- indium phosphide InP, S-H pair (S(P)–H(i)), charge 0, atom: In with 3 P at 2.55 Å and 1 S at 2.58 Å, 2.6 Å from the defect: PBEsol ΔSCF on r²SCAN geometries (remark: such values missed their lab check, which had only other elements; one k-point can split like atoms by about 0.3 eV) core-level In 3d binding-energy shift (relative to the perfect crystal) 0.26 eV
- pristine AlAs(001) c(4×4)β, reaction Ga(C2H5)3(g) → Ga(C2H5)2* + C2H5* (dissociative adsorption) at the two atoms of one dimer (bare As and bare As), middle dimer in its block, cell area 1.28 nm²: r²SCAN+rVV10 (remark: other bonds change too) zero-point correction to the reaction energy (from the separated reactants to the product) 0.03 eV
- cubic O3Y2 (Ia-3, No. 206), Si-vacancy pair (Si(Y)–v(O)), defect charge -3, Y site with CN = 6, host d(Y–O) = 2.25–2.33 Å: r²SCAN Bader charge of Y (mean over 2 atoms 3.5 Å from the defect's centre) 2.13 e, Bader charge of O (mean over 3 atoms 3.7 Å from the defect's centre) -1.49 e, Bader charge of O (one atom 3.8 Å from the defect's centre) -1.44 e, Bader charge of O (mean over 2 atoms 3.9 Å from the defect's centre) -1.46 e, Bader charge of Y (one atom 4.1 Å from the defect's centre) 2.19 e, Bader charge of Y (one atom 4.5 Å from the defect's centre) 2.19 e
- otherwise clean (110)-oriented InSb surface, reaction C2H5* + H* → C2H6(g) (recombinative desorption) at two top atoms that face each other across a trough (In-C2H5 and Sb-H), 1.80 nm² supercell: RPBE//r²SCAN+rVV10 (remark: not checked against measurements) reaction energy (to the separated products) -1.48 eV, reaction energy (to the adsorbed products, before desorption) -1.33 eV, desorption energy of the gaseous product -0.15 eV
- 4H-CSi, B-Ge pair (B(C)–Ge(Si)), 4H polytype, charge 0, spin 1/2, on the hexagonal site of Si and the quasi-cubic site of C, about C1 symmetry, nucleus: B with 3 Si at 1.91 to 1.98 Å and 1 Ge at 2.01 Å, part of the defect and with the most spin: r²SCAN on HSE06 geometries quadrupole coupling eQVzz/h of ¹¹B 1.92 MHz, net spin on the atom (in its Voronoi cell) 0.281 electrons
- MFM capacitor at V = 0 (film: Pca21 ZrO2 (001), both electrodes: TiN (111) with Ti termination), 8 cation planes thick, rock-salt TiN strained to fit the film, abrupt single-domain model, polarization counted from cubic fluorite, with 1/2 O removed for each outermost cation at its top interface, at the bottom electrode: r²SCAN+rVV10 (remark: this method missed its lab check; a band edge is near the Fermi level in r2SCAN+rVV10, so carriers may spill into the film; electrons in the film probably pin an interface's barrier; includes any change in the interface's bonding) change in the electron barrier on polarization switching (pointing away from the electrode minus toward it) 0.27 eV
- monolayer of WSe2, recoil ejection of Se from the surface, kick 50° from the outward normal at a random open azimuth to the Se atom, which has 3 Se-W bonds to the surface and is outermost, 1.51 nm² cell at 0 K: RPBE on r²SCAN geometries (remark: not checked against measurements) frozen-atom removal energy (to take neutral Se far away with every atom frozen) 5.01 eV
- In-Ga-Zn oxide (amorphous, 4:1:1 metal atomic ratio), Ga atom (bonded to 5 O at 1.88 to 2.22 Å), melt-quench model no. 5, without defects: LAK on r²SCAN geometries (remark: such values missed their lab check; a learned potential made the glass) quadrupole coupling C_Q of ⁷¹Ga -11.2 MHz
- the reaction SiH3N(CH3)2* → SiH2N(CH3)2* + H* on Si-terminated tetragonal WSi2(112) precovered with 8.0 Cl per nm², 1.24 nm² cell: RPBE//rev-vdW-DF2 (remark: the layer has a lower arrangement that the search missed; the surface itself rearranges; may include a further rebuilding of the surface; it binds differently on the clean surface) energy of the transition state less that on the clean surface, both relative to the gas 2.42 eV
- alpha-quartz O2Si (P3221, No. 154), Ge-Mg pair (Ge(Si)–Mg(Si)), charge -1, spin 1/2, about C1 symmetry, nucleus: O with 1 Si at 1.61 Å and 1 Ge at 1.74 Å, 2.86 Å from the atom with the most spin: r²SCAN on HSE06 geometries (remark: HSE06, which gave the structure, may spread the hole too far; in a test radical the isotropic part was over 25% off the all-electron value) isotropic ¹⁷O hyperfine coupling a -1.30 MHz, axial ¹⁷O hyperfine coupling b (A∥ = a + 2b) -5.00 MHz
- gaseous CH2FBr, name: bromofluoromethane: binary-encounter-Bethe (BEB) theory on G0W0 levels//ωB97X-D3(BJ) (remark: not checked against measurements) electron energy at the peak of the ionization cross section 78 eV
- interstitial hydrogen in amorphous indium silicon zinc oxide (In:Si:Zn = 3:1:2), mean over sites, EF = Ec, versus ½H2: HSE06 (relaxed in HSE06) (remark: a learned potential made the glass; not checked against measurements) formation energy (charge +1) -0.63 eV, formation energy (charge -1, counting only the hydride at -1) 0.91 eV